| Compound | System | Functional | Remark | C_Q(¹⁷O) [MHz] |
|---|---|---|---|---|
| low-density amorphous structure of InGaZnO₄ at 4.75 grams per cubic centimetre | O atom (bonded to 1 In and 3 Zn; 3.55 Å from the defect) at interstitial H (charge -1; as H on metal; nearest metals Ga at 1.7 Å, Zn at 1.7 Å, Zn at 3.4 Å, In at 3.6 Å and Zn at 3.6 Å) | LAK on r2SCAN geometries | such values missed their lab check; a learned potential made the glass; usually not the lowest form at this charge; the sign means little, as η is near 1 | 2.74 |